Formula  Symmetry  Theory  Result
tetragonal K3Zn2MnF9  #123  r²SCAN+U  m* of holes parallel to the (001) plane 3.6 m_0
rhombohedral Y2CS  #160  r²SCAN  m* of holes parallel to the (001) plane 0.51 m_0; hole effective mass along [001] 1.2 m_0